Formula; Case; Functional; Remark; Result
atomic F adsorbed on Si0.5Ge0.5(100)-(2×1), with one Cl on each dimer atom; coverage 0.82 per nm²; r2SCAN+rVV10; "one random arrangement of the alloy; a bond of the surface opens"; length of the shortest adsorbate-to-surface F-Si bond 1.61 Å
MoF6 on Si-terminated tetragonal MoSi2(112); -; rev-vdW-DF2; -; "d(F_ads–Si_surf), shortest 1.69 Å; largest Mo-F bond length inside the adsorbate 2.40 Å"